When A15 Ta₃Sn is calculated with PBE, the theoretical E_gap is 0.00 eV. Measurements on it find a band gap of 0 eV (A15, a metal, no gap).